Simulation summary

[r²SCAN] ZrMnAl2 (space group Cmcm): E_f = -0.42 eV/atom
[r2SCAN+rVV10] C5H7N3O2S (space group No. 14): electron occupation of the 2p subshell per carbon atom = 2.7, VBM-referenced center of mass of the occupied C 2p partial DOS = -5.64 eV, electron occupation of the 1s subshell per hydrogen atom = 0.6, VBM-referenced center of mass of the occupied H 1s partial DOS = -5.86 eV, electron occupation of the 2p subshell per oxygen atom = 4.4, VBM-referenced center of mass of the occupied O 2p partial DOS = -3.84 eV
[r²SCAN] CuLaNi4 (space group No. 187): CIELAB lightness = 82, colour parameter a* = 0.00, b* (CIELAB color) = 5, chroma in the CIE L*a*b* colour space = 5
[r²SCAN] CrN2Zn (space group No. 33): B/G ratio = 2.56, longitudinal sound velocity = 7.17 km/s, transverse sound velocity = 3.63 km/s, average sound velocity = 4.07 km/s, Debye temperature T_D = 541 K, κ_min = 1.6 W/m-K